Simulation summary

With derived from first-order quasi-harmonic phonons in HSE06 (with r2SCAN's k-mesh correction), we obtain for Mg4Si6O6N6Te in P-43m, cubic a thermoelastic relaxation strength at 300 K by HSE06 of 2.20 parts per thousand.
Calculations on Mg4P6N12S in I-43m with derived from first-order quasi-harmonic phonons in HSE06 (with r2SCAN's k-mesh correction) yield a thermoelastic relaxation strength at 300 K by HSE06 of 1.44 parts per thousand.
With derived from first-order quasi-harmonic phonons in HSE06 (with r2SCAN's k-mesh correction), we obtain for tribarium silicate in I4/mcm, tetragonal a thermoelastic relaxation strength at 300 K by HSE06 of 55.94 parts per thousand.
With derived from first-order quasi-harmonic phonons in HSE06 (with r2SCAN's k-mesh correction), we obtain for Mg4B6O12S in I-43m, cubic a thermoelastic relaxation strength at 300 K by HSE06 of 1.44 parts per thousand.
With derived from first-order quasi-harmonic phonons in HSE06 (with r2SCAN's k-mesh correction), we obtain for Mg4P6ON12 in I-43m a thermoelastic relaxation strength at 300 K by HSE06 of 2.16 parts per thousand.